Simulation summary

Q: What does DFT (r2SCAN) give for cubic PuRh3 (Pm-3m, No. 221) (+3% biaxial strain in the (110) plane)?
A: The density of states within about 0.2 eV of the Fermi energy is 2.642 states/eV per atom, the avg. Fermi velocity vF is 1.586 10⁵ m/s, the energy relative to the unstrained structure is 27.85 meV atom⁻¹ and the half-trace of the in-plane stress tensor (compression negative) is 9.132 GPa.